Calculated properties

Formula & Symmetry & Functional & Reflectance (450 nm) [%] & Reflectance (550 nm) [%] & Reflectance (633 nm) [%] & Reflectance (650 nm) [%] \\
\hline
orthorhombic Cu11Ga & Cmmm & DFT-r2SCAN & 58 & 67 & 79 & 83 \\
tetragonal La3MgZn2 & P4/mmm & DFT-r2SCAN & 62 & 60 & 60 & 60 \\
monoclinic Lu3Be2Si4 & C2/m & DFT-r2SCAN & 53 & 56 & 52 & 52 \\
CaTiNi2 & P4/mmm & DFT-r2SCAN & 39 & 59 & 52 & 51 \\
cubic YPdAgAu & F-43m & DFT-r2SCAN & 37 & 50 & 82 & 84 \\
tetragonal Fe2NiRh & I4/mmm & DFT-r2SCAN & 60 & 59 & 58 & 58 \\
BaCaZn2 & Amm2 & DFT-r2SCAN & 46 & 59 & 59 & 61 \\
rhombohedral Sc4HfZr3N8 & R-3m & DFT-r2SCAN & 9 & 66 & 85 & 87 \\
rhombohedral TaZn3Ga3 & R-3m & DFT-r2SCAN & 49 & 45 & 39 & 39 \\
rhombohedral YNiCu2Ga4 & R-3m & DFT-r2SCAN & 53 & 52 & 48 & 48 \\
orthorhombic Hf5Ru6Ga & Immm & DFT-r2SCAN & 46 & 49 & 50 & 50 \\
orthorhombic EuAuIn & Pnma & DFT-r2SCAN & 52 & 55 & 56 & 57 \\